- PbSiCSn (C2): r2SCAN lattice constant a 7.937 Å, unit-cell parameter b 10.72 Å, unit-cell parameter c 5.471 Å, crystallographic density D_x 7.210 g/cc, mean nearest-neighbour (NN) spacing 2.216 Å, mean interatomic distance between lead and its 4 nearest neighbouring atoms 2.794 Å